According to r2SCAN, the point defect O_N (next to 4 Cr, 1 Mo and 1 Ta) in tantalum molybdenum chromium nitride TaMo2CrN2 [P4mm] (1/8 substitution) has a DOS near E_F (about ±0.4 eV) of 0.387 states/eV per atom, a spin polarization near E_F of 27.17 %, a total magnetization of the cell of 8.603 Bohr magnetons and a largest single-site spin moment (m_max) of 2.542 Bohr magnetons. At the r²SCAN+SOC level, the strontium rhodium nickel antimonide Sr2RhNi3Sb4 [C222] shows a DOS near E_F (about ±0.4 eV) of 0.595 states/eV per atom. At the r²SCAN+SOC level, the neutral point defect Ti_Y (site 1 of 2) in intermetallic Y3TiGa12 [P4/mmm] (32-atom simulation cell) shows a DOS near E_F (about ±0.4 eV) of 0.400 states/eV per atom. According to HSE06+D3(BJ), the point defect Cl_Te (site 1 of 2) in ordered SnS1.5Te0.5 [P1] (1/4 substitution) has a DOS near E_F (about ±0.4 eV) of 0.157 states/eV per atom.